Crystal  Symmetry  Case  Method  Remark  Result  observed
ilmenite-type zinc metatitanate  R$\bar{3}$, rhombohedral  Au$_\text{Zn}$ defect, site fraction 1/8  HSE06  doubtful  calculated largest energy gap near the Fermi level 1.893 eV  undoped ZnTiO3 (R-3): band gap 3.1 eV
intermetallic V$_3$Mo(010) surface  Cmcm, orthorhombic  d$_{slab}$ = 16.8 Å  r2SCAN  -  density of electronic states g(E) within roughly 0.2 eV on either side of the Fermi level 1.305 states/eV per atom  -
hafnium nickel silicide Hf$_2$Ni$_2$Si$_3$  P2$_1$/m, monoclinic  Ge$_\text{Si}$ defect (3-fold site), site fraction 1/12  r2SCAN  -  unit cell dimension a 3.832 Å; b 6.382 Å; unit-cell parameter c 8.466 Å; average bond length at the dopant site (3 nearest neighbors) 2.367 Å; relative change in volume per atom 0.627 %  -
Ba2Ge2AsP3  C2  -  PBEsol  -  atomic volume 25.9 A^3/atom  -
magnesium cadmium mercury selenide MgCd$_2$Hg$_2$Se$_5$  I$\bar{4}$m2, tetragonal  (100) surface plane, d$_{slab}$ = 6.5 Å  HSE06  -  ionization energy 5.91 eV  -
intermetallic Hf$_2$FeCo$_3$Ni$_3$  P1, triclinic  -  PBEsol  -  net spin moment 0.53 μ_B/atom  -
cobalt aluminum germanide Co$_2$Al$_2$Ge  P$\bar{3}$m1, trigonal  neutral V$_\text{Ge}$ defect, 30-atom supercell, referenced to the pure elements  PBEsol  -  formation energy 3.62 eV  -
intermetallic Y$_4$Ru$_3$Ni(100) surface  I4/mmm, tetragonal  d$_{slab}$ = 11.9 Å  PBEsol  -  density of electronic states g(E) within roughly 0.2 eV on either side of the Fermi level 0.751 states/eV per atom  -
CsRbO  R3m  (11-20) surface, 6.2 Å film  HSE06  -  calculated E$_g$ (direct) 1.529 eV  -
Nb3MoNi2Cu2  P4mm  -  PBEsol  -  atomic volume 14.2 A^3/atom  -
K$_4$Cu$_2$SbBi  Amm2, orthorhombic  -  mBJ  -  CBM effective mass 0.38 m_e  -
intermetallic TiTa$_4$Mn$_5$  P4/mmm, tetragonal  -  PET-OMat-S (machine-learned potential)  -  lowest zone-center optical phonon frequency (negative if imaginary) 48.63 cm⁻¹  -
germanium-III(100) surface  -  11.9 Å layer with hydrogen surface passivation  r2SCAN  -  E$_{vac}$ − E$_{CBM}$ 3.77 eV  -
Mn2Fe2Ni2Pd  Imm2  -  PBEsol  doubtful  density 9.557 g/cm³; average nearest-neighbor distance ⟨d$_{NN}$⟩ 2.408 Å; unit cell dimension a 2.507 Å; b 3.475 Å; unit-cell parameter c 17.76 Å; mean interatomic distance between palladium and its 11 nearest neighbouring atoms 2.566 Å  -
Y$_4$SnN$_2$S  P$\bar{6}$m2, hexagonal  neutral V$_\text{N}$ defect, supercell size: 32 atoms  LDA  -  density of electronic states g(E) within roughly 0.4 eV on either side of the Fermi level 0.394 states/eV per atom  -
intermetallic Mg$_4$AgGa$_5$(101) surface  P4/mmm, tetragonal  d$_{slab}$ = 6.0 Å  r2SCAN  doubtful  density of electronic states g(E) within roughly 0.2 eV on either side of the Fermi level 0.300 states/eV per atom  -
silver mercury indium sulfide AgHg$_2$InS$_4$  Cm, monoclinic  (010) surface plane, d$_{slab}$ = 8.2 Å  LDA  doubtful: it includes the strain energy of another functional's geometry  surface energy per unit area 0.46 J m-2  -
In4Al7GeAs10Sb2  Cm  far pair  r2SCAN  doubtful: the reference from which the result counts may be unsound  binding energy E$_b$ of the defect pair (negative for attraction) -0.091 eV  -
barium iridium oxide Ba$_2$Ir$_3$O$_8$  C2/m, monoclinic  Cl$_\text{O}$ defect (site 2 of 3), site fraction 1/16  r2SCAN+D3(BJ)-ATM  doubtful: the average over energy may be far from the value at the Fermi level itself, and can even change the other way  density of electronic states g(E) within roughly 0.4 eV on either side of the Fermi level 0.388 states/eV per atom  -
Bi$_3$AsS$_3$  P2$_1$/m, monoclinic  neutral Bi$_\text{S}$ defect (site 2 of 3), 28-atom supercell, referenced to the pure elements  HSE06  doubtful: it includes the strain energy of another functional's geometry  formation energy 1.84 eV  -
iron arsenide FeAs$_4$  C2/m, monoclinic  S$_\text{As}$ defect (next to 3 As and 1 Fe), site fraction 1/24  r2SCAN  -  unit cell dimension a 10.26 Å; b 3.763 Å; unit-cell parameter c 4.953 Å; average bond length at the dopant site (4 nearest neighbors) 2.447 Å; relative change in volume per atom -0.127 %  -
scandium silver selenide ScAgSe$_2$  P2$_1$2$_1$2$_1$, orthorhombic  (100) surface plane, d$_{slab}$ = 9.9 Å  PBEsol  -  surface energy per unit area 0.56 J m-2  -
AgPS  Pnma, orthorhombic  Te$_\text{S}$ defect, site fraction 1/8  PBEsol  -  ΔE$_{sub}$ 0.79 eV  -
cadmium mercury selenide Cd$_3$HgSe$_4$  Pmn2$_1$, orthorhombic  (010) surface plane, d$_{slab}$ = 14.9 Å  PET-MAD-S 1.6 (machine-learned potential)  -  surface energy per unit area 0.25 J m-2  -
intermetallic LaZn$_5$Ga$_2$(010) surface  Immm, orthorhombic  d$_{slab}$ = 14.1 Å  r2SCAN  -  E$_{vac}$ − E$_F$ 4.12 eV  -
Zr$_4$Ta$_4$Se$_{15}$S  P3m1, trigonal  -  r2SCAN+rVV10  -  density of electronic states g(E) within roughly 0.4 eV on either side of the Fermi level 0.356 states/eV per atom  -
Mn3Ga2Al2  -  (100) film, about 8 Å thick (on the ordered crystal's own axes), with Sn for the outermost Al  vdW-DF-cx  -  net spin moment 1.13 μ_B/atom  -
cubic Laves phase TiCr$_2$  -  La$_\text{Ti}$ defect, site fraction 1/8  PBEsol  -  ΔE$_{sub}$ 3.43 eV  -
ScZrRuCo  F-43m  -  PBEsol+DMFT  -  largest long-lived d-shell local moment in the paramagnetic state 0.312 μ_B; largest instantaneous d-electron local moment 1.458 μ_B; mass enhancement m*/m 1.472  -
ZrS$_2$I$_2$  P$\bar{1}$, triclinic  -  HSE06+D3  -  calculated bandgap energy 2.14 eV  -
intermetallic Nb$_2$In$_5$(100) surface  P4/mbm, tetragonal  d$_{slab}$ = 15.0 Å  HSE06  -  calculated bandgap energy 0.00 eV  -
CdIn$_7$P$_4$As$_3$Sb  P1, triclinic  near configuration  OFR2  doubtful: it includes the strain energy of another functional's geometry  binding energy E$_b$ of the defect pair (negative for attraction) 0.302 eV  -